{"compound": "gamma-GaSe", "space_group": "R3m", "system": "Ta substituting for Ga (site 2 of 2), 1 in 14", "method": "HSE06+D3(BJ)", "remark": "doubtful: it includes the strain energy of another functional's geometry", "substitution energy [eV]": 2.88}